DFT results

Experimentally, CaF2 (fluorite, Fm-3m) at ambient pressure has a thermal conductivity of 10 W/(m K) (273 K). fluorite calcium fluoride (external pressure of 4 GPa) was studied in PET-OMat-S (machine-learned potential), where its mean lattice thermal conductivity at 300 K equals 11.10 W/(m K) and its mean lattice thermal conductivity at 300 K with a single isotope of each element equals 11.16 W/(m K).